Simulation summary

Crystal; Symmetry; System; Theory; Remark; Result; measured
GaYSr; P4/nmm; neutral Y-on-Sr antisite defect (Y_Sr), vs. pure elements, 24 atoms/cell; PBEsol; -; ΔE_f 0.3 eV; -
CrBaO₄ (100); I4₁/amd; 3.9 Å thick film; PBEsol; -; E_vac − E_CBM 3.9 eV; -
SrLa2S2F4; I4/mmm; (100) surface, 6.0 Å film; HSE06; -; calculated smallest direct gap 2.410 eV; -
ZnCuHf₄ (110); P4/mmm; 8.9 Å thick film; MACE-MPA-0 (machine-learned potential); -; surface energy γ 1.7 J m⁻²; -
ZrHfCN; P4mm; neutral C vacancy (V_C) (next to 5 Hf and 1 Zr), 48 atoms/cell; HSE03; -; D(E) averaged from about 0.4 eV below to about 0.4 eV above E_F 0.221 states/eV per atom; -
SiO2; P21/c; (001) surface, 4.1 Å film; optB86b-vdW; -; E_vac − E_CBM 2.9 eV; SiO2 (amorphous): electron affinity 0.9 eV (298 K)
CoTiGeSi (100); Pmn2₁; 7.6 Å thick film; v2-sregTM; -; D(E) averaged from about 0.2 eV below to about 0.2 eV above E_F 0.723 states/eV per atom; -
CoFeVTi (110); F-43m; 8.2 Å thick film; SevenNet-0 (machine-learned potential); -; surface energy γ 1.6 J m⁻²; -
wolframite-type VFeO₄; -; neutral vanadium-on-Fe antisite defect, vs. pure elements, 24 atoms/cell; r²SCAN+rVV10; "not the ground state; doubtful: it includes the strain energy of another functional's geometry"; ΔE_f -2.8 eV; -
Cu₃Sr₅; Fmmm; neutral Cu vacancy (V_Cu) (9-fold site), Cu-rich environment, 32 atoms per supercell; r2SCAN; -; ΔE_f 0.5 eV; -
SnInNi₃Se₂; R-3m; neutral Sn-on-Ni antisite defect (Sn_Ni), vs. pure elements, 28 atoms/cell; AM05; doubtful: it includes the strain energy of another functional's geometry; ΔE_f 2.0 eV; -
Heusler InCu₂Er (110); -; 9.2 Å thick film; PBEsol; -; work function 3.3 eV; -
ordered Ga₀.₈₇₅Al₀.₁₂₅As₀.₈₇₅Sb₀.₁₂₅; R3m; neutral Sb-on-Ga antisite defect (Sb_Ga) (site 3 of 7), 48 atoms/cell; r2SCAN; -; calculated gap between the highest occupied and lowest unoccupied levels 0.000 eV; -
linzhiite (FeSi₂); -; Ru on the Si site (Ru_Si), 1-in-16 replacement; LDA; doubtful: it includes the strain energy of another functional's geometry; substitutional energy 1.3 eV; -
ordered Cd₀.₅Hg₀.₅Te; P3m1; Al on the Cd site (Al_Cd) (site 3 of 3), 1-in-9 replacement; r2SCAN; -; "a-axis lattice constant 4.662 Å; lattice parameter c 22.57 Å; average distance from the dopant site to its 4 nearest neighbors 2.674 Å; volumetric strain based on volume per atom -0.014 %"; -
ordered VSnS₁.₅Se₂.₅; Cm; isolated sheet, 1-layer-thick film; HSE06+D3(BJ); -; calculated electronic band gap 0.0 eV; -
Pd₂Au₅W; Fmmm; -; PBEsol; -; D(E) averaged from about 0.4 eV below to about 0.4 eV above E_F 0.674 states/eV per atom; -
PdYMg₂ (001); Cmcm; 16.5 Å thick film; PBEsol; -; D(E) averaged from about 0.2 eV below to about 0.2 eV above E_F 0.506 states/eV per atom; -
Al₂Co; P4/mmm; Ge on the Al site (Ge_Al), 1-in-16 replacement; r2SCAN; -; D(E) averaged from about 0.4 eV below to about 0.4 eV above E_F 0.424 states/eV per atom; -
paramontroseite VO₂; Pnma; -; PBEsol; -; "D(E) averaged from about 0.4 eV below to about 0.4 eV above E_F 0.511 states/eV per atom; spin polarisation of the electronic states near the Fermi level 86.25 %; largest on-site spin moment 0.840 μ_B"; -
ordered MoSe₁.₆Te₀.₄; -; Sc on the Mo site (Sc_Mo) (site 4 of 5) in a sheet, 20% Sc-doped; PBEsol; doubtful: the moment doesn't fit the electron count, so bands are partly filled on this k-mesh; "total magnetization of the cell 0.714 μ_B; largest on-site spin moment 0.201 μ_B"; -
Ba2LiAg3InGe3; P-4m2; -; PBEsol; -; "D(E) averaged from about 0.4 eV below to about 0.4 eV above E_F 0.520 states/eV per atom; ΔE_mix vs. P-4m2 Ba₂LiAg₃In₄ and P-4m2 Ba₂LiAg₃Ge₄ -12.20 meV per atom"; -
GaTiMg₂; P4/mmm; neutral interstitial Xe (Xeᵢ), vs. pure elements, 32 atoms/cell; r2SCAN; -; ΔE_f 8.8 eV; -
ordered Mg₀.₅Cd₀.₅S₀.₇₅Te₀.₂₅; R3m; -; DD-r²SCANH; -; "calculated largest energy gap near the Fermi level 2.035 eV; calculated gap between the highest occupied and lowest unoccupied levels 2.035 eV"; -